DFT results

With DFT-PBEsol, we obtain for GaMn2Ge [I4mm, #107] an elastic constant C12 of 64.67 GPa, an elastic constant C13 of 109.1 GPa, an elastic constant C33 of 309.7 GPa, an elastic constant C44 of 103.8 GPa, a largest spin moment on one atom of 0.354 μB and a Poisson's ratio (Hill average) of 0.238.
With r2SCAN+rVV10, we obtain for AlSiTe3 [C2/m, #12] a shortest distance from Al to its first shell of neighbours of 2.830 Å and a longest distance from Al to its first shell of neighbours of 2.843 Å.
With DFT-r2SCAN, we obtain for RbCsSc2S4 [P-6m2] (remark: without LO-TO splitting) a highest zone-center phonon frequency of 366 cm⁻¹.
Calculations on AlSiP [P3m1, #156] (uniaxially strained by -1.5% along [0001]) with evGW0@PBEsol yield a calculated smallest direct gap of 2.581 eV.
Calculations on HfCdO3 [Cmcm, #63] with DFT-HSE06 yield a calculated band gap of 4.18 eV.
With DFT-r2SCAN, we obtain for hexagonal WN [P-6m2, #187] (+3.6% [1-100]/[11-20] shear strain) a density of states within about 0.2 eV of the Fermi level of 0.500 states/eV per atom, a mean Fermi velocity of 7.268 10⁵ m/s, an energy relative to the unstrained cell of 10.51 meV/atom and a shear stress of 9.008 GPa.
Calculations on BaSrLa2I10 [C2] with PET-OMat-S (machine-learned potential) (remark: doubtful: the cell and its end members may not have kept one structure) yield an energy of mixing from BaLaI5 and SrLaI5 in the C2/c structure of 1.058 meV/atom.
Calculations on CuGeBi [F-43m] with DFT-PBEsol yield a lowest optical phonon at the zone centre (negative if imaginary) of 85.31 cm⁻¹.
Calculations on AuCa2B [R3m, #160] with LDA (VWN) yield a density of states within about 0.2 eV of the Fermi level of 0.718 states/eV per atom and a mean Fermi velocity of 3.597 10⁵ m/s.
Calculations on Sn3Ge5 [P-4m2] (-0.75% biaxial strain in the (110) plane) with MVS yield a calculated band gap of 0.55 eV.
Calculations on PbCo2Mn [Fm-3m, #225] with DFT-r2SCAN yield a lowest optical phonon at the zone centre (negative if imaginary) of 176.4 cm⁻¹.
With DFT-HSE06, we obtain for Mg2SiGeO6 [C2/m, #12] (remark: doubtful: it includes the strain energy of another functional's geometry) an energy of mixing from MgSiO3 and MgGeO3 in the Cmcm structure of 9.599 meV/atom.